First-principles data

TiV₂O₇ [#205] was studied in Meep, on r2SCAN with the gap of HSE06, where its wire-grid extinction ratio at 248 nm equals 33.2 dB and its wire-grid transmittance at 248 nm equals 45 %. Within Meep, on r2SCAN+U with the gap of HSE06, Ca₆Fe₇V₃O₂₄ [#220] is found to have a wire-grid extinction ratio at 248 nm of 16.7 dB and a wire-grid transmittance at 248 nm of 58 %. La₃Al₂Sn₂ [#71] was studied in Meep, on r2SCAN+rVV10, where its wire-grid extinction ratio at 248 nm equals 28.4 dB and its wire-grid transmittance at 248 nm equals 46 %. Fe₃Co [#123] was studied in Meep, on r2SCAN, where its wire-grid extinction ratio at 248 nm equals 21.7 dB and its wire-grid transmittance at 248 nm equals 51 %. Within Meep, on r2SCAN, Ba₈Bi₁₀O₂₇ [#148] is found to have a wire-grid extinction ratio at 248 nm of 16.2 dB and a wire-grid transmittance at 248 nm of 54 %. Ba₂LaPt [#129] was studied in Meep, on r2SCAN+rVV10, where its wire-grid extinction ratio at 248 nm equals 12.9 dB and its wire-grid transmittance at 248 nm equals 37 %. Within Meep, on r2SCAN+rVV10, Th4SbTe3 [P4/mmm] is found to have a wire-grid extinction ratio at 248 nm of 34.9 dB and a wire-grid transmittance at 248 nm of 45 %. RuTaO₄ [#65] was studied in Meep, on r2SCAN, where its wire-grid extinction ratio at 248 nm equals 20.7 dB and its wire-grid transmittance at 248 nm equals 53 %.